Simulation summary

Li2TeI6 (R-3) by HSE12s -> theoretical E_gap 2.64 eV
Na2HI (P4/mmm) by DFT-HSE06 -> theoretical E_gap 3.71 eV
TiTaCu5Pt (Pmm2) by DFT-HSE06 -> theoretical E_gap 0.00 eV
CaNiO2 (P4/mmm) by PBEsol+DMFT -> theoretical E_gap 0.00 eV
Pb4SnSe2Te3 (Imm2), +4.5% biaxial strain in the (010) plane by DFT-HSE06 -> theoretical E_gap 0.98 eV
Li2CdTe2 (P2_1/m), at 1.5 GPa by evGW@r²SCAN -> theoretical E_gap 2.14 eV
HfZr2N (Immm), +0.75% biaxial strain in the (001) plane by DFT-PBEsol -> theoretical E_gap 0.00 eV
C6H6IAs (P21/m) by DFT (LDA) -> theoretical E_gap 2.40 eV